RPBE predicts that a (001)-oriented Ac2Pd6Si surface in #99 has an adsorption energy of whole CO2 in RPBE of -1.34 eV.